Computed values

Q: What does SCAN give for tetragonal Sn3Ge3Se5Te in P4mm?
A: The theoretical band-gap energy is 0.31 eV.

Q: What does HISS give for triclinic C12H16NiO2S8 in P-1?
A: The theoretical band-gap energy is 0.86 eV.

Q: What does LDA give for cubic Ti3Cu in Pm-3m (biaxial ε∥ = -0.5%, (110) plane)?
A: The theoretical band-gap energy is 0.00 eV.

Task: estimate the r2SCAN+D3(BJ) result for trigonal PS in P-3m1.
Answer: theoretical band-gap energy 0.32 eV

Task: estimate the PBEsol result for rhombohedral ordered Hg0.5Mg0.5Te in R3m.
Answer: theoretical band-gap energy 0.24 eV

Task: estimate the HSE06+D3(BJ) result for C2H3N in P21/c.
Answer: theoretical band-gap energy 8.51 eV

Task: estimate the HSEsol result for NbIr2Co in P4/mmm.
Answer: theoretical band-gap energy 0.00 eV

Task: estimate the revM06 result for hexagonal SnHBr3 in P63.
Answer: theoretical band-gap energy 6.18 eV